Computed values

With r2SCAN, we obtain for Ni3Rh2B2 (space group C2/m) a volume of 10.0 Å³ per atom.